Computed values

c-BN, silicon interstitial (Si_{i}) | r2SCAN with HSE06 band edges (remark: a lower state may be missing; the guest may have taken a host atom's site; an unsure finite-size correction; such peaks were too low in GaN) | luminescence band maximum for radiative capture of an electron by the defect with charge +2 1.92 eV
amorphous ternary oxide containing gallium and zinc in a mole ratio of 1 to 1, Zn atom (bonded to 4 O at 1.92 to 2.03 Å), defect-free, quenched sample 6 | LAK on r2SCAN geometries (remark: such values missed their lab check; a learned potential made the glass) | ⁶⁷Zn quadrupole coupling constant (C_Q) 24.9 MHz
single-layer HfOBr2 with the NbOI2-type structure, relaxed from a polar start | GGA-PBEsol (remark: not checked against measurements; it has no polar well) | Ev vs. top-surface vacuum level -6.628 eV | E_CBM w.r.t. the vacuum above the top surface -4.499 eV
a-GeS2, reaction S-S + CH3OH → S-OCH3 + H-S of one molecule with one S-S bond, at one 2.05 Å bond picked as typical, with the attacked S bonded to 1 S and 1 Ge, and the leaving S to 1 S and 1 Ge at an angle of 101° to the bond | rev-vdW-DF2 on r2SCAN+rVV10 geometries (remark: barely checked against measurements; a learned potential made the glass; probably about 0.2 eV too low, to judge by coupled cluster on molecules; the highest of 2 saddles) | E(TS) − E(free molecule) − E(empty glass) 2.20 eV | activation energy Ea from the lowest-energy pre-reaction state at the bond 2.41 eV
P-4m2 phase of Si3Ge with magnesium substituted for 2.08% of its silicon atoms (7.5×10²⁰ dopants per cm³), ordered alloy, periodic array of neutral dopants, site beside 2 Si and 2 Ge, at the undoped r2SCAN lattice, site symmetry mm2, no spin-orbit coupling | HSE06 on r2SCAN geometries (remark: not checked against measurements; its carriers are neither clearly free nor bound; the valence band edge is ill-defined) | calculated VBM-referenced mean energy of the in-gap impurity band (IB) for majority spin 0.16 eV | calculated energy of the in-gap impurity band bottom in the majority-spin channel with respect to the valence band edge -0.01 eV | calculated in-gap IB maximum, E_max − Ev (majority spin) 0.29 eV | electron occupancy of the in-gap impurity band in the majority-spin channel 40 % | in-gap IB weight on Mg (majority spin, ↑) 3 % | weight on the first coordination shell of Mg of the majority-spin impurity band (IB) within the bandgap 30 %
NiCl2 + SiCl3 → NiCl + SiCl4 (abstraction, gas phase) | ωB97X-D3(BJ) | R_Ni–Cl (reacting bond in reactant 1) 2.07 Å | MBO(Ni–Cl) for the reacting bond in the first reactant 1.15 | Hirshfeld stockholder charge of the first reactant's nickel atom 0.41 e
aqueous oxidation of the Si-Ge bond of SiH2-Ge on an edge of a ten-atom cage cut from silicon and capped with H, as on a (100) face, with Si elsewhere (a cluster model of SiGe) by H2O2, 3 further explicit waters, etchant at 1 mol/L, multistep oxidation | LC-ωPBE-D3(BJ)/SMD//B3LYP-D4 (remark: this method missed its lab check) | free energy of the pre-reaction complex with respect to the isolated reactants at 25 °C 25.4 kJ/mol | Gibbs energy of the addition intermediate at 25 °C measured from the isolated reactants 109.1 kJ/mol | Gibbs free energy of TS2 relative to the free reactants at 25 °C (Ge–O forms, Si–Ge breaks, O–O breaks and 2 H transfers) 130.1 kJ/mol | ΔGPC relative to isolated reactants (T = 25 °C) -368.6 kJ/mol
o-HfO2 (#29), substitutional nitrogen impurity at the oxygen site (N_{O}), on the O site with 4 Hf neighbours at a mean 2.18 Å, net spin 0 μB at charge +5 and 1 μB at charge +4, in a metastable form at charge +5 | r²SCAN (remark: it has rearranged away from the named sites; one charge is never the lowest (negative U); an unsure charge correction; one charge would lose its carrier to a band; a lower structure may be missing; from an extrapolated curve; such barriers missed their lab check, and real ones can be far lower) | activation barrier for capture of a hole at charge +4, Marcus model 0.52 eV
zinc-blende SiGe (F-43m), C on Si's site next to interstitial H, an ordered alloy, net spin 1 μB at charge 0 and 0 μB at charge -1, in a metastable form at charge -1 | DD-r2SCAN (remark: the same atoms are lower as another defect; such values missed their lab check) | PL FWHM (0 K, hole capture, initial charge -1) 0.14 eV
amorphous In-Ga-Zn oxide (In:Ga:Zn = 5:1:3), Zn atom (bonded to 5 O; 2.49 Å from the defect) at interstitial H (charge +1; as a hydroxyl; nearest metals Zn at 2.4 Å, Zn at 2.5 Å, Zn at 2.5 Å, In at 2.6 Å and In at 2.7 Å) | LAK on r2SCAN geometries (remark: such values missed their lab check; a learned potential made the glass; the structure isn't a minimum in HSE06; includes a lasting rearrangement of the glass; the sign means little, as η is near 1) | ⁶⁷Zn quadrupole coupling constant (C_Q) 13.7 MHz
Si2N2O (Cmc21), interstitial Ag, in the lowest form on its migration path | HSE (remark: the supercell may bias an open shell's anisotropy; not checked against measurements) | lowest eigenvalue of the elastic dipole tensor in charge state 0 (positive for lattice expansion) 8.1 eV | second-largest principal component of the elastic dipole tensor for charge state 0 (positive if the defect expands the lattice) 9.2 eV | elastic dipole tensor, max. principal value (q = 0, > 0 for expansion) 9.4 eV
quartz (SiO2) (#154), substitutional sulfur impurity at the oxygen site paired with a substitutional tin impurity at the silicon site (S_{O}–Sn_{Si}), charge -1, spin 1/2, about C1 symmetry, nucleus: O with 2 Si at 1.60 to 1.62 Å, 4.34 Å from the atom with the most spin | PBEsol on HSE06 geometries | ¹⁷O isotropic hyperfine coupling constant -7.09 MHz | axial component of the ¹⁷O hyperfine tensor, (A∥ − A_iso)/2 -1.51 MHz | ¹⁷O quadrupole coupling constant -4.27 MHz | Voronoi spin population of the atom 0.010 electrons
cubic BAs (F-43m), Be on B's site next to a vacancy of B, in its lowest form at each charge | HSE (remark: the spin is unsure; it may have changed its form; not checked against measurements) | Fermi level above EV at which the stable charge state changes between 0 and -1, for a hydrostatic volume change of -1.5% 0.417 eV | Ev-referenced 0/-1 charge-state transition energy at -2% biaxial strain in the (001) plane, most favourable orientation 0.427 eV | Ev-referenced 0/-1 charge-state transition energy at +2% biaxial strain in the (001) plane, most favourable orientation 0.261 eV
a single Nb adatom on Os(0001) | transition-state theory on r2SCAN+rVV10 (remark: this method missed its lab check on barriers) | Γ_hop per path in the easiest direction at 25 °C 2600 s⁻¹ | Γ_hop per path in the easiest direction at 100 °C 170000 s⁻¹ | Γ_hop per path in the easiest direction at 250 °C 2e+07 s⁻¹ | Γ_hop per path in the easiest direction at 400 °C 2.8e+08 s⁻¹
Ge(111):H (1 H per top Ge), etch step (*Ge)SiHF2 + HF(g) + H2O(g) → *GeH + H2O(g) + SiHF3(g) (HF breaking the last Si-Ge back bond, with H2O as the proton's relay), 1.25 nm² cell | HSE06-D3(BJ)//r2SCAN+rVV10 (remark: its k-points omit Γ, so the gap may be too wide; other bonds change too) | calculated electronic gap of the thin product slab (surface states included, no gas-phase products present) 1.82 eV | top of the slab's occupied states relative to vacuum at the end of the step, with any evolved gas removed -4.87 eV | lowest unoccupied energy level of the slab relative to vacuum after the reaction step and removal of any gaseous product -3.05 eV
hexagonal La2O3, substitutional germanium impurity at the lanthanum site paired with a lanthanum vacancy (Ge_{La}–V_{La}), charge -2 | r²SCAN (remark: such values missed their lab check) | initial-state O 1s core-level binding-energy shift relative to the perfect crystal, averaged over 2 atoms 4.3 Å from the defect center -0.54 eV | initial-state O 1s core-level shift ΔEB with respect to the perfect crystal for the atom at 4.6 Å from the defect centre -0.50 eV | initial-state O 1s core-level shift ΔEB with respect to the perfect crystal for the atom at 4.9 Å from the defect centre -0.14 eV | initial-state O 1s core-level shift ΔEB with respect to the perfect crystal for the atom at 5.2 Å from the defect centre -0.47 eV
Al3Zr (I4/mmm), free-standing 0.48 nm diameter [110] nanowire, D023 structure, 6 atoms per repeat, as Al4Zr2 | r²SCAN | bond deficit of the ideal cut normalised to the bulk bond count (r_cut = 3.4 Å) 56 % | fraction of undercoordinated atoms in the ideal bulk-cut structure 100 %
B3-type AlN with cation-site occupancies of 4.17% Be and 4.17% Ti, stress-free, one quasi-random Al44Be2Ti2N48 cell | DFT-LDA (remark: not checked against measurements) | lattice parameter a 4.337 Å
alpha-Al2O3 (#167), substitutional chlorine impurity at the oxygen site paired with a substitutional hafnium impurity at the aluminum site (Cl_{O}–Hf_{Al}), in its lowest form at each charge | HSE (remark: not checked against measurements) | relaxation volume of the defect with charge +1, electron chemical potential at the VBM 22.0 Å^3 | relaxation volume in charge state +1 with the Fermi level at the conduction band minimum 30.2 Å^3
Ni(CH2CHCH2)2 adsorbed on Si-terminated NiSi2(111) precovered with 5.2 I per nm², 1.15 nm² cell | optB88-vdW//rev-vdW-DF2 (remark: the same calculation in rev-vdW-DF2 missed its lab check on clean surfaces) | surface binding energy of the adsorbate, Eb (negative if bound) -1.82 eV | adsorption energy penalty vs. the clean surface (positive = weaker binding) 1.17 eV
wurtzite GaN with 8.33% Ca and 8.33% Ti on the cation sublattice, (0001) film at +2% biaxial strain, one quasi-random Ga40Ca4Ti4N48 cell, lowest unconstrained path found for polarization reversal in 48 formula units | r2SCAN+rVV10 | V/N_cation at the transition state 24.62 Å^3 | axial ratio c/a at the transition state 1.577 | calculated band gap (at the transition state) 2.0 eV
OH adsorbed on bare monoclinic ZrO2(001), coverage 0.93 per nm², intact | r2SCAN+rVV10 (remark: the surface is metastable, as it has a lower form; a bond of the surface opens) | shortest bond from adsorbate O to surface Zr 2.18 Å | largest O-H bond length change, adsorbed minus free molecule -0.006 Å
wet-chemical oxidation by H2O2 of the Si-C bond of Si(OH)F2-CH2SiH3, a molecular cluster representing SiC or SiCO, in water, 3 further explicit waters, etchant at 1 mol/L, multistep oxidation | PBE0-D3(BJ)/SMD//B3LYP-D4 (remark: this method missed its lab check; the change with temperature is unreliable) | log10 of the reaction rate per bond in 1/s from the Eyring equation at 80 °C with 1 M etchant -6.2
intermediate that forms as the OH⁻ ion splits the Ge–Si bond of an aqueous GeH2(SiH3)-SiH3 cluster used to model SiGe, 1 further explicit water, etchant at 1 mol/L, direct path with no adduct; at this point: with the bond broken and a new group on the center | ωB97M-V/SMD//B3LYP-D4 | Ge-Si Wiberg bond order (bond to the leaving group) 0.03 | intrinsic atomic orbital (IAO) charge on the Ge center 0.63 e | IAO partial charge of the leaving silicon atom -0.29 e | Wiberg bond index of the newly formed Ge–O bond 0.73
Si(100)-(2×1)-H phase with all dimers doubly occupied as H–Si–Si–H, those unreacted Si-H bonds that were held in place (7 per cell) around the step Si-H* + HfCl4 → Si-HfCl3* + HCl, 1.2 nm² cell | finite-field PBEsol (remark: not checked against measurements; the product may have lower forms; each bond is taken as a local mode) | sum of the infrared intensities of their stretching vibrations after the step, for light polarized along the surface normal 50 km/mol
the reaction CoCl2* → CoCl* + Cl* on Co/Si-terminated CoSi(100) precovered with 5.1 I per nm², 1.17 nm² cell | optB88-vdW//rev-vdW-DF2 (remark: the same calculation in rev-vdW-DF2 missed its lab check on clean surfaces' barriers; the layer rearranges into a higher form than its reference, and a lower one may exist; the search may have missed a lower arrangement of the layer) | energy barrier for the surface reaction from the adsorbed initial state 0.51 eV | transition-state energy relative to the separately adsorbed products 0.57 eV | energy of the activated complex relative to the reactant in the gas phase -1.32 eV | difference in gas-referenced transition-state energy between the covered and clean surfaces (covered − clean) 1.90 eV
O vacancy near the interface of monoclinic HfO2(001) on amorphous SiO2, 1.7 Å into the monoclinic HfO2 from interface 2, total charge +1, reaction: H in the O vacancy → the vacancy + H on a nearby anion | HSE06 + transition-state theory with a kT/h prefactor (remark: one path at one site in one model; not checked against measurements) | base-10 logarithm of the zero-point-corrected forward rate in s⁻¹ at 125 °C -21.3 | base-10 logarithm of the zero-point-corrected forward rate in s⁻¹ at 400 °C -7.1 | zero-point-corrected log10 of the reverse reaction rate in s⁻¹ at 125 °C 4.3 | zero-point-corrected log10 of the reverse reaction rate in s⁻¹ at 400 °C 8.1
the reaction Cu(hfac)(vtms)* → Cu(CF3C(O)CC(CF3)O)(vtms)* + H* on Al-terminated θ-CuAl2(001) precovered with 5.5 C2H5 per nm², 1.83 nm² cell, hfac: hexafluoroacetylacetonate, vtms: vinyltrimethylsilane, SiC5H12 | harmonic transition-state theory on optB88-vdW//rev-vdW-DF2 (remark: the same calculation in rev-vdW-DF2 missed its lab check on clean surfaces' barriers; the surface itself rearranges; it may split as it lands; the layer rearranges into a higher form than its reference, and a lower one may exist; may be too fast, as any rise to the separated fragments isn't counted) | log10 of the rate constant of the forward reaction in s⁻¹ at 200 °C -21.9 | log10 of the rate constant of the forward reaction in s⁻¹ at 300 °C -16.2 | log10 of the rate constant of the forward reaction in s⁻¹ at 400 °C -12.2
rutile TiO2 (P42/mnm), Ir on Ti's site, net spin 1 μB at charge 0 and 0 μB at charge -1 | HISS (remark: depends on the cell's size; the host also self-traps holes; such barriers missed their lab check, and real ones can be far lower) | hole capture barrier Eb (classical, CCD, initial charge state q = -1) 0.96 eV | activation barrier for capture of a hole at charge -1, Marcus model 0.89 eV
amorphous ternary oxide containing gallium and zinc in a mole ratio of 5 to 1, 12 O atoms (those within 4 Å of the defect) at an O vacancy (charge 0; the missing O was bonded to 3 Ga; nearest metals Ga at 1.5 Å, Ga at 1.6 Å, Ga at 2.2 Å, Ga at 3.1 Å and Zn at 3.5 Å) | r²SCAN (remark: not checked against measurements; a learned potential made the glass) | mean O 1s ΔBE (initial state, same atoms, defective minus defect-free) -0.07 eV
cubic ZrN (#225), beryllium diffusing by the vacancy mechanism, on Zr's site, paired with a vacancy of Zr | optB86b-vdW on r2SCAN geometries (remark: not checked against measurements; activation energies built on it missed their lab check) | barrier to long-range 3D migration 3.28 eV | highest transition-state energy among the impurity hops, referenced to the ground-state impurity–vacancy complex 0.70 eV
IrSi (Pnma), P trapped at a vacancy of Ir, P next to 5 Ir, one Si atom moved from its own site to a site of Ir, including the vacancy's formation, P taken from PH3 with release of H2, removed Ir referred to the pure element | RPBE on rescaled r2SCAN geometries (remark: not checked against measurements) | E_sol (no ZPE) 2.01 eV | impurity solution energy after r2SCAN zero-point correction 1.85 eV